Relaxed structures from a DFT study of Pt(MeCp)Me3 adsorbed on Si(100)-(2×1), with one OH and one H on each dimer, and every OH on the same side of the row

They can include metastable forms and reference structures, such as a clean host or a free molecule. Learned potentials proposed many of the starting structures, and made any amorphous part.

A slab (C9H40O4PtSi56), relaxed in r2SCAN+rVV10 with the first 32 atoms held:
110
Lattice="10.8715 0 0 0 10.8715 0 0 0 32" pbc="T T F"
H 0.806 0.806 5.006
H 6.239 0.804 5
H 1.912 1.912 5.006
H 7.35 1.914 5
H 3.524 3.524 5.006
H 8.957 3.522 5
H 4.63 4.63 5.006
H 10.068 4.632 5
H 0.804 6.239 5
H 6.242 6.242 5.006
H 7.348 7.348 5.006
H 1.914 7.35 5
H 3.522 8.957 5
H 8.959 8.959 5.006
H 4.632 10.068 5
H 10.066 10.066 5.006
Si 0 0 5.928
Si 5.436 0 5.928
Si 2.718 2.718 5.928
Si 8.154 2.718 5.928
Si 0 5.436 5.928
Si 5.436 5.436 5.928
Si 2.718 8.154 5.928
Si 8.154 8.154 5.928
Si 4.077 1.359 7.287
Si 9.513 1.359 7.287
Si 1.359 4.077 7.287
Si 6.795 4.077 7.287
Si 4.077 6.795 7.287
Si 9.513 6.795 7.287
Si 1.359 9.513 7.287
Si 6.795 9.513 7.287
Si 8.132 0.025 8.645
Si 5.462 2.706 8.644
Si 10.846 2.741 8.643
Si 8.166 5.411 8.644
Si 2.697 5.46 8.646
Si 0.031 8.137 8.642
Si 5.412 8.174 8.645
Si 2.736 10.84 8.641
Si 1.349 1.346 9.912
Si 4.089 4.092 9.929
Si 6.779 6.782 9.93
Si 9.525 9.522 9.918
Si 6.801 1.372 10.078
Si 9.504 4.075 10.078
Si 1.367 6.803 10.083
Si 4.07 9.503 10.08
Si 2.748 2.68 11.198
Si 8.19 8.121 11.204
Si 10.866 0.008 11.266
Si 5.42 5.45 11.296
Si 5.438 0.001 11.449
Si 8.155 2.724 11.498
Si 0.001 5.435 11.457
Si 2.727 8.145 11.507
Si 1.44 3.974 12.629
Si 6.882 9.423 12.627
Si 4.018 1.413 12.719
Si 9.451 6.851 12.731
Si 1.294 9.587 12.735
Si 9.577 1.302 12.777
Si 6.728 4.154 12.757
Si 4.129 6.731 12.83
Si 2.222 0.508 13.944
Si 0.532 2.245 13.946
Si 4.934 3.202 13.945
Si 3.167 4.855 13.946
Si 10.364 8.661 13.929
Si 8.618 10.335 13.916
Si 7.652 5.956 13.965
Si 5.972 7.711 13.955
H 2.598 0.144 15.345
H 5.279 2.81 15.345
H 10.71 8.319 15.342
O 2.437 5.016 15.431
H 8.04 5.6 15.364
O 7.97 10.598 15.44
O 0.146 2.771 15.474
O 5.634 8.338 15.46
H 6.235 9.055 15.708
H 0.753 3.449 15.801
H 2.436 7.716 16.043
H 8.498 0.246 16.053
H 2.956 5.319 16.198
H 4.988 5.857 16.229
H 0.38 6.01 16.617
C 2.456 7.774 17.121
C 5.174 5.63 17.283
H 5.379 4.565 17.39
H 4.28 9.009 17.514
H 6.054 6.2 17.586
C 0.273 6.443 17.612
H 10.274 7.104 17.594
C 3.429 8.479 17.907
H 1.972 4.185 17.96
C 1.491 7.207 18
H 3.633 3.571 18.092
H 0.062 5.642 18.323
Pt 3.565 6.224 18.445
C 2.907 4.264 18.519
C 1.884 7.538 19.337
C 3.065 8.34 19.266
H 2.724 3.987 19.558
H 5.21 4.631 19.802
C 4.798 5.621 19.99
H 5.614 6.337 20.088
H 3.608 8.737 20.11
H 1.345 7.27 20.234
H 4.213 5.598 20.91

A slab (C9H40O4PtSi56), relaxed in r2SCAN+rVV10 with the first 32 atoms held:
110
Lattice="10.8715 0 0 0 10.8715 0 0 0 32" pbc="T T F"
H 0.806 0.806 5.006
H 6.239 0.804 5
H 1.912 1.912 5.006
H 7.35 1.914 5
H 3.524 3.524 5.006
H 8.957 3.522 5
H 4.63 4.63 5.006
H 10.068 4.632 5
H 0.804 6.239 5
H 6.242 6.242 5.006
H 7.348 7.348 5.006
H 1.914 7.35 5
H 3.522 8.957 5
H 8.959 8.959 5.006
H 4.632 10.068 5
H 10.066 10.066 5.006
Si 0 0 5.928
Si 5.436 0 5.928
Si 2.718 2.718 5.928
Si 8.154 2.718 5.928
Si 0 5.436 5.928
Si 5.436 5.436 5.928
Si 2.718 8.154 5.928
Si 8.154 8.154 5.928
Si 4.077 1.359 7.287
Si 9.513 1.359 7.287
Si 1.359 4.077 7.287
Si 6.795 4.077 7.287
Si 4.077 6.795 7.287
Si 9.513 6.795 7.287
Si 1.359 9.513 7.287
Si 6.795 9.513 7.287
Si 8.131 0.023 8.645
Si 5.46 2.692 8.643
Si 10.848 2.741 8.641
Si 8.178 5.415 8.644
Si 2.696 5.459 8.643
Si 0.017 8.136 8.647
Si 5.414 8.176 8.642
Si 2.74 10.851 8.644
Si 1.354 1.358 9.92
Si 4.077 4.072 9.916
Si 6.798 6.8 9.92
Si 9.505 9.517 9.932
Si 6.797 1.357 10.084
Si 9.515 4.076 10.079
Si 1.357 6.797 10.077
Si 4.08 9.513 10.077
Si 2.721 2.709 11.235
Si 5.452 5.42 11.226
Si 0.006 10.868 11.248
Si 8.15 8.153 11.256
Si 8.166 2.71 11.479
Si 0.005 5.433 11.476
Si 2.723 8.152 11.47
Si 5.444 10.86 11.483
Si 9.588 1.283 12.741
Si 4.004 1.416 12.714
Si 1.433 3.999 12.722
Si 6.739 4.142 12.721
Si 4.157 6.711 12.693
Si 9.447 6.859 12.724
Si 1.3 9.579 12.728
Si 6.863 9.44 12.762
Si 2.215 0.505 13.944
Si 4.933 3.213 13.905
Si 3.226 4.934 13.932
Si 7.656 5.939 13.94
Si 10.389 8.639 13.942
Si 0.5 2.221 13.964
Si 5.916 7.63 13.959
Si 8.69 10.346 13.974
H 2.589 0.121 15.338
H 5.312 2.815 15.293
H 8.052 5.569 15.333
H 10.755 8.269 15.342
O 10.868 2.65 15.488
O 2.742 5.345 15.473
O 5.35 7.929 15.496
O 8.392 10.665 15.575
H 5.488 0.378 15.822
H 7.668 0.39 15.791
H 3.264 6.034 15.898
H 5.569 8.776 15.904
H 0.575 3.249 15.972
H 7.674 3.06 16.07
H 5.622 4.888 16.417
C 5.473 0.062 16.873
H 3.852 3.031 17.037
C 7.512 2.965 17.133
H 6.258 10.192 17.06
H 4.5 10.485 17.073
H 3.261 1.393 17.401
C 5.923 5.002 17.46
H 6.52 5.915 17.525
H 8.827 1.233 17.686
C 3.858 2.225 17.775
C 6.707 3.826 17.928
C 8.138 2.003 17.998
Pt 5.816 1.673 18.127
H 5.024 5.143 18.064
H 3.421 2.583 18.709
H 4.012 0.092 19.276
C 7.711 2.268 19.318
C 6.809 3.378 19.285
C 5.008 0.428 19.559
H 5.659 10.433 19.689
H 6.335 3.843 20.136
H 7.991 1.708 20.197
H 4.944 0.982 20.497
